Relaxed structures from a DFT study of a Ga vacancy near the interface of pseudomorphic Al0.25Ga0.75N on GaN(0001)

They can include metastable forms and reference structures, such as a clean host or a free molecule. Learned potentials proposed many of the starting structures, and made any amorphous part.

A periodic cell (Al20Ga139N160, charge -2, net moment 1 μB), relaxed in r2SCAN:
319
Lattice="12.7344 0 0 0 11.0283 0 0 0 25.7721" pbc="T T T"
N 3.181 1.84 0.663
N 6.365 1.842 0.706
N 9.549 1.84 0.661
N 12.732 1.841 0.709
N 1.588 4.596 0.709
N 4.775 4.596 0.706
N 7.955 4.596 0.701
N 11.142 4.596 0.706
N 3.182 7.356 0.707
N 6.366 7.354 0.656
N 9.548 7.356 0.701
N 12.732 7.354 0.662
N 1.591 10.11 0.709
N 4.771 10.11 0.706
N 7.959 10.11 0.705
N 11.139 10.11 0.706
Ga 1.594 0.923 1.331
Ga 4.769 0.923 1.329
Ga 7.962 0.923 1.327
Ga 11.135 0.923 1.329
Ga 3.182 3.672 1.329
Ga 6.366 3.679 1.338
Ga 9.547 3.673 1.326
Ga 12.731 3.678 1.341
Ga 1.585 6.438 1.329
Ga 4.779 6.438 1.326
Ga 7.952 6.438 1.324
Ga 11.144 6.438 1.326
Ga 3.182 9.192 1.341
Ga 6.365 9.185 1.326
Ga 9.548 9.191 1.338
Ga 12.732 9.186 1.329
N 1.591 0.922 3.288
N 4.771 0.922 3.286
N 7.959 0.922 3.285
N 11.138 0.922 3.286
N 3.181 3.676 3.287
N 6.365 3.678 3.291
N 9.548 3.676 3.284
N 12.732 3.678 3.294
N 1.587 6.436 3.287
N 4.775 6.436 3.285
N 7.955 6.436 3.283
N 11.142 6.436 3.284
N 3.181 9.192 3.294
N 6.365 9.19 3.284
N 9.548 9.192 3.292
N 12.732 9.19 3.287
Ga 3.182 1.84 3.931
Ga 6.365 1.839 3.925
Ga 9.548 1.84 3.929
Ga 12.732 1.839 3.928
Ga 1.59 4.597 3.927
Ga 4.773 4.597 3.926
Ga 7.957 4.598 3.925
Ga 11.139 4.598 3.926
Ga 3.182 7.353 3.927
Ga 6.365 7.354 3.928
Ga 9.548 7.353 3.925
Ga 12.732 7.354 3.93
Ga 1.589 10.111 3.928
Ga 4.774 10.111 3.926
Ga 7.956 10.111 3.925
Ga 11.14 10.111 3.927
N 3.181 1.839 5.882
N 6.365 1.839 5.878
N 9.549 1.84 5.88
N 12.732 1.839 5.88
N 1.59 4.597 5.879
N 4.773 4.597 5.878
N 7.957 4.597 5.876
N 11.14 4.597 5.878
N 3.181 7.354 5.879
N 6.365 7.354 5.879
N 9.549 7.354 5.877
N 12.732 7.354 5.881
N 1.589 10.111 5.88
N 4.773 10.111 5.879
N 7.957 10.111 5.877
N 11.141 10.111 5.879
Ga 1.589 0.92 6.527
Ga 4.774 0.92 6.525
Ga 7.956 0.921 6.524
Ga 11.14 0.92 6.526
Ga 3.181 3.678 6.525
Ga 6.365 3.678 6.524
Ga 9.548 3.678 6.524
Ga 12.731 3.678 6.525
Ga 1.589 6.435 6.525
Ga 4.773 6.435 6.524
Ga 7.957 6.435 6.523
Ga 11.139 6.435 6.525
Ga 3.181 9.192 6.525
Ga 6.365 9.192 6.525
Ga 9.548 9.191 6.525
Ga 12.732 9.192 6.526
N 1.589 0.919 8.475
N 4.773 0.921 8.472
N 7.956 0.922 8.47
N 11.14 0.92 8.473
N 3.18 3.677 8.471
N 6.365 3.678 8.472
N 9.548 3.678 8.47
N 12.732 3.677 8.474
N 1.589 6.435 8.472
N 4.773 6.435 8.47
N 7.957 6.435 8.468
N 11.139 6.435 8.47
N 3.181 9.192 8.474
N 6.365 9.192 8.47
N 9.548 9.192 8.472
N 12.732 9.192 8.473
Ga 3.182 1.839 9.122
Ga 6.366 1.839 9.125
Ga 9.547 1.841 9.123
Ga 12.731 1.838 9.124
Ga 1.59 4.597 9.123
Ga 4.773 4.597 9.121
Ga 7.958 4.599 9.126
Ga 11.137 4.598 9.124
Ga 3.182 7.352 9.123
Ga 6.367 7.353 9.123
Ga 9.546 7.352 9.126
Ga 12.73 7.353 9.123
Ga 1.588 10.11 9.126
Ga 4.775 10.111 9.124
Ga 7.956 10.113 9.123
Ga 11.14 10.111 9.125
N 3.181 1.839 11.065
N 6.365 1.838 11.068
N 9.548 1.841 11.063
N 12.732 1.836 11.07
N 1.592 4.598 11.069
N 4.77 4.596 11.062
N 7.959 4.601 11.065
N 11.138 4.598 11.065
N 3.181 7.351 11.066
N 6.367 7.353 11.059
N 9.546 7.351 11.065
N 12.731 7.354 11.064
N 1.587 10.11 11.073
N 4.774 10.112 11.067
N 7.955 10.116 11.064
N 11.142 10.112 11.069
Ga 1.591 0.92 11.723
Ga 4.775 0.92 11.727
Ga 7.958 0.923 11.728
Ga 11.134 0.921 11.725
Ga 3.184 3.677 11.722
Ga 6.368 3.682 11.718
Ga 9.544 3.681 11.732
Ga 12.728 3.68 11.711
Ga 1.588 6.437 11.725
Ga 4.779 6.435 11.723
Ga 7.956 6.435 11.746
Ga 11.135 6.436 11.732
Ga 3.185 9.189 11.716
Ga 6.368 9.188 11.725
Ga 9.545 9.188 11.719
Ga 12.728 9.188 11.727
N 0 3.676 13.648
N 6.361 3.682 13.641
N 9.543 9.195 13.643
N 1.62 0.934 13.674
N 4.74 0.938 13.673
N 7.987 0.948 13.675
N 11.109 0.938 13.671
N 3.178 3.639 13.671
N 9.553 3.646 13.666
N 4.801 6.446 13.658
N 11.17 6.449 13.666
N 1.559 6.452 13.671
N 7.922 6.455 13.675
N 3.184 9.188 13.652
N 6.37 9.165 13.659
N 12.729 9.153 13.676
Al 3.183 1.838 14.283
Ga 12.729 1.84 14.296
Ga 6.365 1.855 14.308
Al 9.547 1.852 14.293
Ga 1.589 4.597 14.296
Ga 4.782 4.599 14.299
Ga 11.133 4.601 14.299
Ga 3.195 7.346 14.312
Al 12.722 7.346 14.292
Al 6.371 7.353 14.336
Ga 1.59 10.102 14.3
Ga 4.784 10.103 14.312
Ga 7.958 10.11 14.302
Ga 11.126 10.104 14.309
Ga 7.953 4.621 14.379
Ga 9.524 7.346 14.377
N 6.218 7.442 16.135
N 3.17 1.846 16.174
N 9.574 1.818 16.178
N 0.009 1.883 16.25
N 7.922 4.402 16.23
N 1.559 4.574 16.25
N 4.795 4.571 16.249
N 11.183 4.572 16.249
N 0.025 7.342 16.177
N 9.701 7.485 16.23
N 6.335 1.85 16.257
N 3.157 7.379 16.258
N 1.619 10.091 16.253
N 4.721 10.115 16.257
N 7.99 10.108 16.251
N 11.131 10.124 16.257
Ga 1.596 0.921 16.846
Ga 4.754 0.918 16.849
Ga 7.963 0.935 16.836
Ga 11.144 0.931 16.849
Ga 3.185 3.676 16.846
Al 6.382 3.681 16.835
Ga 9.524 3.691 16.831
Al 12.73 3.683 16.844
Ga 1.585 6.436 16.848
Ga 4.824 6.45 16.833
Ga 11.114 6.447 16.833
Ga 6.374 9.149 16.831
Al 3.187 9.179 16.838
Al 9.553 9.181 16.836
Ga 12.722 9.169 16.838
N 0.002 3.676 18.743
N 6.35 3.666 18.745
N 3.179 9.189 18.741
N 9.554 9.212 18.745
N 1.623 0.938 18.812
N 4.73 0.941 18.818
N 7.99 0.945 18.811
N 11.117 0.943 18.818
N 3.178 3.638 18.814
N 9.564 3.629 18.812
N 1.557 6.448 18.817
N 4.793 6.448 18.814
N 11.19 6.447 18.812
N -0.001 9.15 18.811
N 6.36 9.171 18.813
N 7.93 6.453 19.03
Ga 0 1.848 19.405
Al 3.179 1.841 19.406
Ga 6.362 1.842 19.398
Al 9.552 1.839 19.399
Ga 1.585 4.593 19.405
Ga 4.78 4.595 19.398
Ga 7.955 4.568 19.353
Ga 11.143 4.595 19.397
Al 0 7.349 19.401
Ga 3.18 7.355 19.398
Al 6.338 7.372 19.371
Ga 9.573 7.372 19.355
Ga 1.595 10.104 19.399
Ga 4.766 10.11 19.397
Ga 7.961 10.11 19.394
Ga 11.139 10.111 19.4
N 3.179 1.841 21.304
N 9.551 1.836 21.3
N 0.002 7.355 21.301
N 6.354 7.361 21.293
N 0 1.879 21.374
N 6.363 1.873 21.371
N 1.557 4.577 21.375
N 4.804 4.576 21.372
N 7.924 4.566 21.361
N 11.176 4.577 21.372
N 3.179 7.393 21.372
N 9.56 7.398 21.362
N 1.623 10.093 21.37
N 4.736 10.093 21.371
N 7.99 10.094 21.37
N 11.112 10.094 21.372
Ga 7.953 6.437 21.924
Ga 1.596 0.923 21.964
Ga 4.766 0.923 21.961
Ga 7.963 0.924 21.959
Ga 11.135 0.924 21.962
Ga 3.182 3.672 21.964
Al 6.366 3.676 21.957
Ga 9.547 3.671 21.953
Al 12.732 3.679 21.966
Ga 1.584 6.439 21.962
Ga 4.779 6.438 21.956
Ga 11.145 6.439 21.954
Al 3.181 9.191 21.963
Ga 6.365 9.187 21.954
Al 9.55 9.192 21.956
Ga 12.732 9.184 21.961
N 1.625 0.94 23.93
N 4.737 0.941 23.928
N 7.992 0.942 23.927
N 11.106 0.941 23.928
N 3.181 3.637 23.93
N 9.549 3.637 23.924
N 6.364 3.677 23.86
N 12.733 3.677 23.866
N 1.555 6.454 23.929
N 4.807 6.455 23.925
N 7.922 6.455 23.909
N 11.176 6.455 23.925
N 3.18 9.192 23.864
N 6.365 9.153 23.924
N 9.549 9.193 23.86
N 12.733 9.151 23.928
Al 3.182 1.839 24.533
Ga 6.365 1.844 24.518
Al 9.548 1.841 24.529
Ga 12.732 1.843 24.523
Ga 1.586 4.595 24.523
Ga 4.778 4.595 24.518
Ga 7.954 4.598 24.51
Ga 11.142 4.596 24.518
Ga 3.182 7.357 24.52
Al 6.368 7.353 24.522
Ga 9.546 7.356 24.51
Al 12.731 7.353 24.53
Ga 1.593 10.108 24.523
Ga 4.77 10.108 24.519
Ga 7.96 10.109 24.517
Ga 11.136 10.108 24.519

A periodic cell (Al20Ga139N160, charge -2, net moment 1 μB), relaxed in r2SCAN:
319
Lattice="12.7344 0 0 0 11.0283 0 0 0 25.7721" pbc="T T T"
N 3.18 1.84 0.669
N 6.364 1.841 0.714
N 9.548 1.839 0.667
N 12.732 1.842 0.713
N 1.587 4.596 0.714
N 4.773 4.595 0.715
N 7.954 4.596 0.702
N 11.142 4.595 0.712
N 3.179 7.356 0.716
N 6.364 7.353 0.66
N 9.547 7.356 0.702
N 12.732 7.355 0.668
N 1.59 10.11 0.714
N 4.769 10.11 0.716
N 7.958 10.111 0.714
N 11.139 10.11 0.713
Ga 1.593 0.923 1.333
Ga 4.768 0.924 1.333
Ga 7.961 0.923 1.331
Ga 11.134 0.923 1.331
Ga 3.18 3.672 1.333
Ga 6.367 3.679 1.339
Ga 9.546 3.674 1.325
Ga 12.73 3.678 1.343
Ga 1.583 6.438 1.333
Ga 4.779 6.438 1.328
Ga 7.952 6.437 1.322
Ga 11.141 6.439 1.325
Ga 3.18 9.192 1.346
Ga 6.365 9.184 1.327
Ga 9.548 9.189 1.338
Ga 12.731 9.186 1.332
N 1.591 0.921 3.292
N 4.771 0.921 3.292
N 7.958 0.922 3.29
N 11.139 0.921 3.29
N 3.181 3.675 3.292
N 6.365 3.678 3.295
N 9.548 3.676 3.286
N 12.732 3.677 3.298
N 1.587 6.435 3.292
N 4.775 6.436 3.289
N 7.955 6.436 3.285
N 11.142 6.436 3.287
N 3.18 9.192 3.3
N 6.364 9.189 3.288
N 9.549 9.191 3.295
N 12.732 9.189 3.291
Ga 3.181 1.839 3.933
Ga 6.365 1.839 3.926
Ga 9.549 1.84 3.928
Ga 12.732 1.838 3.928
Ga 1.59 4.596 3.928
Ga 4.773 4.597 3.926
Ga 7.958 4.598 3.923
Ga 11.139 4.597 3.924
Ga 3.182 7.352 3.927
Ga 6.366 7.353 3.928
Ga 9.548 7.352 3.923
Ga 12.731 7.353 3.93
Ga 1.588 10.111 3.929
Ga 4.775 10.11 3.927
Ga 7.956 10.11 3.924
Ga 11.14 10.111 3.926
N -0.001 1.838 5.882
N 3.182 1.838 5.885
N 6.365 1.838 5.88
N 9.55 1.839 5.881
N 1.591 4.596 5.882
N 4.773 4.596 5.881
N 7.958 4.596 5.878
N 11.141 4.596 5.879
N -0.001 7.353 5.883
N 3.182 7.353 5.882
N 6.366 7.353 5.881
N 9.549 7.353 5.878
N 1.59 10.111 5.883
N 4.774 10.11 5.882
N 7.957 10.11 5.879
N 11.142 10.11 5.88
Ga 1.589 0.919 6.527
Ga 4.774 0.919 6.524
Ga 7.957 0.92 6.521
Ga 11.141 0.919 6.523
Ga 3.182 3.677 6.524
Ga 6.366 3.677 6.521
Ga 9.549 3.677 6.521
Ga 12.732 3.677 6.523
Ga 1.59 6.434 6.524
Ga 4.774 6.434 6.523
Ga 7.958 6.434 6.521
Ga 11.14 6.434 6.522
Ga 3.182 9.191 6.524
Ga 6.366 9.191 6.523
Ga 9.549 9.191 6.522
Ga 12.732 9.191 6.524
N 1.591 0.918 8.476
N 4.774 0.919 8.473
N 7.958 0.92 8.468
N 11.142 0.919 8.472
N 0 3.676 8.474
N 3.181 3.675 8.473
N 6.366 3.676 8.472
N 9.55 3.676 8.468
N 1.591 6.433 8.473
N 4.774 6.434 8.472
N 7.959 6.434 8.468
N 11.142 6.434 8.469
N 0 9.191 8.473
N 3.182 9.191 8.476
N 6.366 9.191 8.472
N 9.55 9.191 8.472
Ga 3.183 1.838 9.121
Ga 6.367 1.837 9.12
Ga 9.55 1.839 9.118
Ga 12.733 1.837 9.123
Ga 1.592 4.596 9.122
Ga 4.773 4.595 9.117
Ga 7.96 4.596 9.119
Ga 11.14 4.596 9.118
Ga -0.001 7.352 9.119
Ga 3.183 7.351 9.12
Ga 6.369 7.352 9.118
Ga 9.55 7.351 9.119
Ga 1.589 10.109 9.125
Ga 4.776 10.11 9.121
Ga 7.958 10.112 9.118
Ga 11.143 10.111 9.121
N 0 1.835 11.07
N 3.183 1.837 11.066
N 6.367 1.834 11.065
N 9.551 1.837 11.059
N 1.594 4.596 11.069
N 4.77 4.594 11.06
N 7.962 4.596 11.06
N 11.142 4.596 11.059
N 3.183 7.35 11.067
N 0.002 7.353 11.061
N 6.37 7.351 11.06
N 9.553 7.35 11.06
N 1.59 10.109 11.073
N 4.776 10.111 11.068
N 7.957 10.115 11.06
N 11.147 10.112 11.065
Ga 1.592 0.919 11.723
Ga 4.777 0.92 11.724
Ga 7.962 0.923 11.725
Ga 11.138 0.919 11.725
Ga 3.184 3.674 11.722
Ga 6.369 3.677 11.708
Ga 9.551 3.676 11.723
Ga 12.731 3.678 11.711
Ga 1.588 6.434 11.723
Ga 4.778 6.431 11.711
Ga 7.966 6.43 11.728
Ga 11.142 6.433 11.723
Ga 3.185 9.188 11.713
Ga 6.371 9.191 11.712
Ga 9.55 9.19 11.71
Ga 12.73 9.186 11.726
N 0.003 3.674 13.648
N 6.358 3.676 13.63
N 9.547 9.201 13.631
N 1.623 0.932 13.674
N 4.744 0.932 13.673
N 7.989 0.945 13.673
N 11.112 0.938 13.671
N 3.182 3.636 13.672
N 9.56 3.641 13.654
N 1.564 6.45 13.672
N 4.806 6.445 13.656
N 7.936 6.448 13.663
N 11.181 6.444 13.654
N 3.187 9.185 13.653
N 6.373 9.159 13.657
N 12.732 9.152 13.675
Al 6.387 7.342 14.249
Al 3.185 1.833 14.285
Ga 12.731 1.839 14.3
Ga 6.37 1.852 14.31
Al 9.552 1.852 14.295
Ga 1.59 4.593 14.299
Ga 4.785 4.59 14.297
Ga 11.135 4.6 14.3
Ga 3.192 7.343 14.304
Al 12.725 7.345 14.294
Ga 1.591 10.101 14.302
Ga 4.785 10.103 14.303
Ga 7.968 10.111 14.299
Ga 11.13 10.105 14.311
Ga 7.959 4.601 14.356
Ga 9.548 7.352 14.355
N 6.175 7.463 16.102
N 3.179 1.83 16.175
N 9.573 1.828 16.178
N 7.906 4.403 16.198
N 4.797 4.561 16.248
N 11.179 4.577 16.246
N 0.032 7.343 16.178
N 9.701 7.497 16.197
N 7.999 10.106 16.249
N 6.338 1.84 16.257
N 0.013 1.884 16.251
N 1.564 4.572 16.252
N 3.19 7.373 16.255
N 1.631 10.085 16.254
N 4.744 10.083 16.255
N 11.138 10.13 16.257
Ga 7.973 0.941 16.846
Al 6.389 3.673 16.844
Ga 9.51 3.711 16.841
Al 12.726 3.686 16.85
Ga 11.097 6.452 16.842
Al 9.566 9.178 16.843
Ga 12.725 9.17 16.846
Ga 1.595 0.918 16.854
Ga 4.763 0.909 16.86
Ga 11.143 0.937 16.858
Ga 3.184 3.661 16.856
Ga 1.586 6.431 16.858
Ga 4.794 6.4 16.883
Al 3.191 9.176 16.852
Ga 6.404 9.195 16.881
N 0 3.679 18.745
N 6.353 3.664 18.746
N 3.182 9.186 18.747
N 9.556 9.208 18.745
N 1.623 0.937 18.815
N 4.733 0.934 18.821
N 7.991 0.942 18.814
N 11.114 0.945 18.822
N 3.179 3.636 18.817
N 9.553 3.637 18.812
N 4.8 6.448 18.828
N 1.559 6.45 18.819
N 11.18 6.452 18.811
N 0.001 9.152 18.812
N 6.364 9.162 18.827
N 7.908 6.463 19.021
Al 3.181 1.838 19.413
Ga 6.368 1.849 19.408
Al 9.548 1.85 19.404
Ga 12.731 1.85 19.411
Ga 1.583 4.592 19.411
Ga 4.79 4.588 19.415
Ga 7.95 4.637 19.357
Ga 11.132 4.601 19.4
Al 6.387 7.342 19.418
Ga 9.511 7.341 19.356
Al 12.723 7.348 19.404
Ga 3.183 7.354 19.416
Ga 1.593 10.102 19.408
Ga 4.77 10.104 19.416
Ga 7.973 10.105 19.41
Ga 11.132 10.106 19.407
N 3.177 1.841 21.308
N 9.55 1.836 21.304
N 0.001 7.354 21.303
N 6.324 7.377 21.336
N 0 1.88 21.378
N 6.359 1.871 21.378
N 7.921 4.549 21.384
N 1.555 4.577 21.378
N 4.802 4.577 21.383
N 11.174 4.577 21.375
N 3.171 7.392 21.381
N 9.571 7.408 21.384
N 1.621 10.093 21.376
N 4.731 10.097 21.381
N 7.988 10.093 21.381
N 11.113 10.097 21.377
Ga 7.95 6.439 21.881
Ga 1.593 0.924 21.969
Ga 4.765 0.925 21.97
Ga 7.963 0.925 21.965
Ga 11.133 0.926 21.965
Ga 3.18 3.672 21.971
Al 6.37 3.676 21.969
Ga 9.54 3.673 21.959
Al 12.727 3.681 21.97
Ga 1.577 6.439 21.969
Ga 4.772 6.441 21.978
Ga 11.138 6.444 21.959
Al 3.179 9.191 21.973
Ga 6.36 9.19 21.976
Al 9.552 9.188 21.967
Ga 12.729 9.183 21.965
N 1.623 0.94 23.934
N 4.734 0.941 23.936
N 7.991 0.944 23.934
N 11.106 0.942 23.933
N 3.177 3.636 23.936
N 9.551 3.636 23.934
N 6.357 3.675 23.873
N 12.732 3.677 23.87
N 1.552 6.455 23.936
N 4.8 6.452 23.943
N 7.918 6.456 23.903
N 11.178 6.454 23.934
N 3.179 9.192 23.873
N 6.362 9.159 23.942
N 9.548 9.199 23.872
N 12.732 9.151 23.933
Al 3.179 1.84 24.538
Ga 6.364 1.845 24.526
Al 9.548 1.843 24.534
Ga 12.73 1.845 24.525
Ga 1.583 4.595 24.527
Ga 4.775 4.593 24.528
Ga 7.953 4.605 24.503
Ga 11.141 4.596 24.521
Ga 3.178 7.357 24.529
Al 6.37 7.351 24.52
Ga 9.539 7.354 24.503
Al 12.728 7.353 24.536
Ga 1.59 10.108 24.527
Ga 4.768 10.11 24.529
Ga 7.96 10.112 24.525
Ga 11.135 10.109 24.524

A periodic cell (Al20Ga139N160, charge -1), relaxed in r2SCAN:
319
Lattice="12.7344 0 0 0 11.0283 0 0 0 25.7721" pbc="T T T"
N 3.178 1.842 0.671
N 6.362 1.844 0.718
N 9.548 1.842 0.672
N 12.731 1.844 0.716
N 1.586 4.598 0.715
N 4.772 4.598 0.715
N 7.954 4.599 0.706
N 11.142 4.598 0.717
N 3.179 7.359 0.716
N 6.364 7.355 0.664
N 9.547 7.358 0.707
N 12.732 7.357 0.672
N 1.589 10.113 0.716
N 4.767 10.113 0.718
N 7.957 10.114 0.717
N 11.139 10.113 0.718
Ga 1.593 0.926 1.338
Ga 4.766 0.926 1.337
Ga 7.96 0.926 1.337
Ga 11.134 0.926 1.339
Ga 3.18 3.675 1.337
Ga 6.365 3.682 1.344
Ga 9.545 3.676 1.333
Ga 12.731 3.681 1.35
Ga 1.584 6.44 1.337
Ga 4.779 6.44 1.332
Ga 7.951 6.439 1.329
Ga 11.142 6.441 1.333
Ga 3.179 9.194 1.349
Ga 6.363 9.186 1.332
Ga 9.546 9.192 1.345
Ga 12.731 9.188 1.339
N 1.592 0.922 3.293
N 4.771 0.923 3.293
N 7.959 0.923 3.293
N 11.14 0.922 3.294
N -0.001 3.678 3.301
N 3.182 3.676 3.293
N 6.366 3.679 3.297
N 9.549 3.676 3.29
N 1.589 6.435 3.293
N 4.776 6.436 3.289
N 7.956 6.436 3.288
N 11.143 6.436 3.291
N -0.001 9.19 3.295
N 3.181 9.192 3.301
N 6.365 9.19 3.29
N 9.549 9.192 3.298
Ga -0.001 1.839 3.931
Ga 3.182 1.84 3.934
Ga 6.365 1.841 3.927
Ga 9.55 1.841 3.931
Ga 1.592 4.597 3.93
Ga 4.774 4.598 3.927
Ga 7.959 4.598 3.926
Ga 11.14 4.597 3.928
Ga -0.001 7.353 3.931
Ga 3.184 7.353 3.928
Ga 6.367 7.354 3.928
Ga 9.549 7.353 3.926
Ga 1.59 10.112 3.93
Ga 4.775 10.112 3.927
Ga 7.956 10.112 3.926
Ga 11.141 10.112 3.929
N 0.001 1.837 5.884
N 3.184 1.838 5.886
N 6.367 1.839 5.881
N 9.553 1.839 5.883
N 1.593 4.594 5.883
N 4.777 4.595 5.881
N 7.961 4.595 5.88
N 11.144 4.593 5.882
N 0.003 7.351 5.883
N 3.186 7.352 5.881
N 6.369 7.352 5.879
N 9.552 7.352 5.88
N 1.593 10.111 5.884
N 4.776 10.11 5.88
N 7.959 10.11 5.881
N 11.144 10.11 5.883
Ga 1.592 0.919 6.525
Ga 4.777 0.919 6.521
Ga 7.959 0.922 6.517
Ga 11.143 0.92 6.521
Ga 0.002 3.675 6.523
Ga 3.186 3.676 6.522
Ga 6.369 3.677 6.521
Ga 9.551 3.676 6.523
Ga 1.596 6.431 6.52
Ga 4.778 6.433 6.52
Ga 7.96 6.432 6.517
Ga 11.144 6.431 6.517
Ga 0.002 9.19 6.519
Ga 3.185 9.19 6.519
Ga 6.366 9.189 6.517
Ga 9.551 9.19 6.518
N 1.593 0.918 8.477
N 4.778 0.918 8.472
N 7.961 0.924 8.466
N 11.146 0.919 8.473
N 0.005 3.67 8.477
N 3.188 3.673 8.472
N 6.372 3.676 8.474
N 9.553 3.673 8.475
N 1.601 6.427 8.47
N 4.782 6.432 8.47
N 7.963 6.43 8.466
N 11.148 6.428 8.467
N 0.006 9.187 8.47
N 3.187 9.188 8.471
N 6.365 9.187 8.466
N 9.552 9.189 8.471
Ga 0.001 1.833 9.122
Ga 3.188 1.836 9.115
Ga 6.369 1.838 9.115
Ga 9.553 1.835 9.117
Ga 1.599 4.59 9.115
Ga 4.779 4.595 9.113
Ga 7.964 4.597 9.12
Ga 11.146 4.591 9.112
Ga 0.008 7.346 9.103
Ga 3.192 7.349 9.112
Ga 6.375 7.35 9.114
Ga 9.554 7.344 9.104
Ga 1.597 10.107 9.113
Ga 4.778 10.108 9.114
Ga 7.952 10.115 9.097
Ga 11.149 10.108 9.105
N 0.018 7.34 11.047
N 9.562 7.341 11.05
N 7.945 10.123 11.037
N 3.186 1.833 11.063
N 6.368 1.837 11.063
N 9.558 1.829 11.069
N 12.733 1.826 11.081
N 1.601 4.585 11.066
N 4.777 4.594 11.057
N 7.97 4.598 11.069
N 11.149 4.589 11.06
N 3.197 7.347 11.059
N 6.384 7.349 11.06
N 1.598 10.106 11.065
N 4.777 10.11 11.062
N 11.155 10.103 11.056
Ga 9.532 9.194 11.638
Ga 1.6 0.913 11.712
Ga 4.779 0.917 11.718
Ga 7.956 0.922 11.714
Ga 11.141 0.902 11.719
Ga 0.005 3.673 11.703
Ga 3.197 3.67 11.714
Ga 6.372 3.679 11.704
Ga 9.556 3.672 11.716
Ga 1.612 6.425 11.705
Ga 4.792 6.43 11.713
Ga 7.972 6.434 11.733
Ga 11.159 6.428 11.694
Ga 0.013 9.172 11.69
Ga 3.192 9.183 11.705
Ga 6.368 9.188 11.708
N 6.371 3.686 13.628
N 4.83 6.444 13.65
N 11.201 6.447 13.644
N 0.014 9.123 13.642
N 3.184 9.181 13.649
N 6.364 9.169 13.645
N 9.502 9.213 13.552
N 1.62 0.926 13.674
N 4.743 0.936 13.669
N 7.983 0.949 13.672
N 11.112 0.885 13.707
N 3.195 3.63 13.666
N 9.574 3.628 13.657
N 0.005 3.665 13.653
N 1.597 6.43 13.652
N 7.972 6.469 13.693
Ga 9.586 7.405 14.231
Ga 11.111 10.016 14.212
Al 3.187 1.833 14.279
Al 9.545 1.835 14.275
Ga 12.731 1.824 14.273
Ga 6.36 1.863 14.301
Ga 1.612 4.583 14.285
Ga 4.794 4.601 14.295
Ga 7.968 4.604 14.348
Ga 11.139 4.599 14.278
Al 0.043 7.318 14.266
Ga 3.223 7.339 14.306
Al 6.387 7.364 14.329
Ga 1.589 10.092 14.279
Ga 4.778 10.104 14.303
Ga 7.936 10.118 14.279
N 6.264 7.46 16.121
N 10.133 7.903 16.07
N 10.962 9.388 16.088
N 3.154 1.836 16.172
N 9.545 1.806 16.172
N 12.73 1.883 16.245
N 7.924 4.414 16.193
N 1.585 4.549 16.241
N 4.804 4.579 16.244
N 11.173 4.614 16.242
N 0.134 7.262 16.154
N 1.565 10.082 16.243
N 4.68 10.127 16.25
N 7.902 10.144 16.243
N 6.316 1.871 16.253
N 3.2 7.378 16.253
Al 0.015 3.722 16.845
Al 6.388 3.704 16.841
Ga 4.879 6.458 16.844
Ga 0.027 9.052 16.844
Al 3.167 9.175 16.84
Ga 1.596 0.909 16.86
Ga 4.742 0.925 16.858
Ga 7.907 0.961 16.863
Ga 3.209 3.664 16.853
Ga 9.498 3.762 16.859
Ga 1.673 6.394 16.863
Ga 11.248 6.471 16.853
Ga 6.294 9.156 16.852
Ga 11.114 1.223 16.96
Al 9.309 9.241 16.99
N 6.358 3.681 18.744
N 12.729 3.681 18.736
N 3.16 9.192 18.738
N 1.613 0.939 18.814
N 4.724 0.946 18.821
N 11.102 0.94 18.825
N 7.973 0.954 18.822
N 3.18 3.64 18.815
N 9.559 3.636 18.813
N 1.565 6.447 18.821
N 4.808 6.458 18.817
N 11.182 6.469 18.798
N 12.715 9.146 18.796
N 6.339 9.176 18.825
N 9.5 9.223 18.81
N 7.936 6.476 18.984
Al 3.179 1.846 19.418
Ga 0.016 1.862 19.437
Ga 6.345 1.871 19.417
Al 9.512 1.86 19.435
Ga 1.592 4.594 19.42
Ga 4.789 4.609 19.407
Ga 11.134 4.606 19.41
Ga 7.944 4.655 19.366
Al 0.004 7.345 19.42
Al 6.398 7.347 19.393
Ga 9.513 7.336 19.417
Ga 3.199 7.356 19.412
Ga 1.585 10.102 19.412
Ga 4.749 10.112 19.416
Ga 11.121 10.088 19.417
Ga 7.902 10.131 19.462
N 3.169 1.845 21.308
N 9.545 1.841 21.314
N 0 7.358 21.306
N 6.335 7.379 21.323
N 6.352 1.88 21.381
N 12.726 1.885 21.38
N 1.552 4.579 21.378
N 4.8 4.583 21.378
N 7.921 4.559 21.383
N 11.173 4.586 21.372
N 3.172 7.398 21.377
N 9.576 7.412 21.403
N 1.61 10.096 21.371
N 4.721 10.103 21.381
N 7.973 10.105 21.407
N 11.106 10.103 21.37
Ga 7.944 6.444 21.908
Ga 1.592 0.926 21.979
Ga 4.758 0.929 21.977
Ga 7.949 0.937 21.989
Ga 11.127 0.929 21.981
Ga 3.182 3.678 21.975
Al 6.364 3.686 21.974
Ga 9.537 3.684 21.973
Al 12.725 3.689 21.98
Ga 1.584 6.443 21.974
Ga 4.777 6.447 21.973
Ga 11.144 6.447 21.983
Al 3.172 9.194 21.976
Ga 6.343 9.187 21.986
Al 9.543 9.198 21.983
Ga 12.725 9.186 21.977
N 1.619 0.943 23.936
N 4.731 0.946 23.938
N 11.103 0.945 23.937
N 7.987 0.951 23.944
N 3.175 3.64 23.936
N 9.55 3.641 23.936
N 6.357 3.681 23.874
N 12.729 3.681 23.873
N 1.551 6.458 23.935
N 4.8 6.457 23.939
N 7.918 6.461 23.911
N 11.178 6.457 23.942
N 3.173 9.196 23.872
N 6.357 9.161 23.947
N 9.545 9.204 23.878
N 12.726 9.155 23.935
Al 3.177 1.844 24.543
Al 9.545 1.848 24.545
Ga 12.729 1.849 24.535
Ga 6.358 1.852 24.535
Ga 1.583 4.598 24.533
Ga 4.773 4.599 24.531
Ga 7.95 4.607 24.515
Ga 11.14 4.598 24.535
Ga 3.179 7.361 24.532
Al 6.366 7.354 24.529
Ga 9.539 7.359 24.516
Al 12.73 7.356 24.545
Ga 1.588 10.111 24.535
Ga 4.763 10.114 24.535
Ga 7.954 10.116 24.534
Ga 11.132 10.112 24.538
